First-principles data

DFT-r2SCAN predicts that LiBH$_4$ phase III has a conduction-band effective mass of 0.72 m_e.
DFT-HSE06 predicts that Li2AmO3 (Cmmm) has a calculated direct band gap of 1.78 eV.
DFT-r2SCAN gives Rb$_2$BaPu$_2$O$_7$ (I4/mmm) a minimum plutonium–oxygen bond distance d$_{min}$ of 1.96 Å, a minimum rubidium–oxygen bond distance d$_{min}$ of 2.85 Å and a minimum barium–oxygen bond distance d$_{min}$ of 2.94 Å.
r2SCAN+rVV10 gives AuGeTe (P2$_1$/c) a plasma frequency ω$_p$ of 3.62 eV, an RMS Fermi velocity of 6.14 ×10⁵ m/s, a product of electrical resistivity ρ and carrier mean free path λ of 25.3 ×10⁻¹⁶ Ω m², a smallest principal plasma frequency of 1.71 eV, a largest principal plasma frequency of 4.34 eV and a resistivity–mean free path product along the best axis of 17.8 ×10⁻¹⁶ Ω m².
DFT-r2SCAN gives Y2Nb2GeSi (P4mm) a net magnetization of 0.13 T and a P(E$_F$) of 36 %.
DFT-r2SCAN gives YRe$_4$Si$_2$ (P4$_2$/mnm) a minimum rhenium–silicon bond distance d$_{min}$ of 2.44 Å and a minimum yttrium–silicon bond distance d$_{min}$ of 3.00 Å.
DFT-r2SCAN predicts that LaYGaGe (Amm2) has an occupation n_5d per La atom of 2.3, an E$_F$-referenced center of mass of the occupied La 5d partial DOS of -1.81 eV, an occupation n_4f per La atom of 0.1, an E$_F$-referenced center of mass of the occupied La 4f partial DOS of -1.47 eV, an occupation n_4d per Y atom of 1.9 and an E$_F$-referenced center of mass of the occupied Y 4d partial DOS of -1.78 eV.
DFT-r2SCAN predicts that LaMgAu2Ga (I-4m2) has a N_5d(E$_F$) of La in states/(eV·La atom) of 1.02, a N_4f(E$_F$) of La in states/(eV·La atom) of 0.14, a N_5d(E$_F$) of Au in states/(eV·Au atom) of 0.091, a N_4s(E$_F$) of Ga in states/(eV·Ga atom) of 0.049 and a N_4p(E$_F$) of Ga in states/(eV·Ga atom) of 0.87.